formula	case	method	remark	Co 2p3/2 BE (vs. EF, one-point calibration to experiment) [eV]
Co(0001) (clean surface)	surface Co atom (bonded to 9 Co, and to N of the adsorbate; 0.2 Å above the adsorbate-free surface's top heavy atom) beside intact adsorbed HNMe2, 1.19 nm⁻² coverage	RPBE ΔSCF on r²SCAN+rVV10 geometries	its lab check passed, but had no case like this; its calibration, in a metal, may not carry over; about the mean of a spin-split line	778.18